{"formula": "V_O–S complex near the a-SiO2/a-InGaZnO4 interface, model 2", "case": "0.4 Å into the a-SiO2 from interface 1", "xc": "HISS", "remark": "one site in one model; a metastable level in HSE06; the defect moves or rebonds away from this site; includes a wider rearrangement of the stack; the same calculation in HSE06 missed its lab check", "transition level above valence band of amorphous InGaZnO4 (+2/+1) [eV]": 2.07}
{"formula": "C_O near the a-Al2O3/a-InGaZnO4 interface", "case": "1.2 Å into the a-InGaZnO4 from interface 1", "xc": "TASK", "remark": "one site in one model; one charge is only metastable; the glass itself may hold the carrier; a nearby site is lower; a lower state of another sort isn't counted; includes a wider rearrangement of the stack; an unsure charge correction; the same calculation in HSE06 missed its lab check", "transition level above valence band of amorphous InGaZnO4 (+5/+4) [eV]": -0.44}